compound  space group  system  functional  result  observed
Al2EuSi2  P-3m1  -  PBEsol  maximum site-projected spin moment 6.485 Bohr magnetons  -
hcp Tm  -  -1.5% biaxial strain in the (0001) plane  LDA  maximum site-projected spin moment 1.178 Bohr magnetons; E_strained − E_unstrained 3.328 meV atom⁻¹; avg. in-plane stress (+ = tension) -1.247 GPa  unstrained Tm (hexagonal, P63/mmc): ordered moment 7 μB (for Tm, neutron diffraction)
ordered Sr1.5Ca0.5MnO3  Cm  -  PBE+U  maximum site-projected spin moment 4.010 Bohr magnetons  -
CrAgO2  C2/m  -2% biaxial strain in the (100) plane  PBEsol  maximum site-projected spin moment 2.641 Bohr magnetons; E_strained − E_unstrained 7.621 meV atom⁻¹; avg. in-plane stress (+ = tension) -5.137 GPa  -